First-principles data

According to r2SCAN, orthorhombic As3 Bi1 La4 O4 Ti2 Zn2 (space group Fmm2, #42) has a volumetric mass density of 6.621 g/cm³, an average nearest-neighbour interatomic distance of 2.477 Å, an a of 8.253 Å, a b-axis lattice constant of 8.267 Å, a c-axis lattice parameter of 18.82 Å and a mean As–neighbor distance (4 nearest neighbors) of 2.565 Å.